Formula & Case & Functional & Remark & Reaction energy, E(products) − E(reactants) [eV] & ΔE_rxn, product at the best site found [eV] \\
\hline
otherwise clean Si(001)-(2×1) with one subsurface P atom directly below the reaction site & reaction PH2* → PH* + H* (decomposition of an adsorbed fragment; the group's H moves to a surface Si atom that is two bonds from its site, and its P atom bonds to a surface Si atom that is two bonds from its site) at the two atoms of one dimer (Si-PH2 and Si-H), 2.36 nm² cell & r²SCAN+rVV10 & not checked against measurements; a bare dimer is flat rather than buckled in some state & -0.18 & -0.90 \\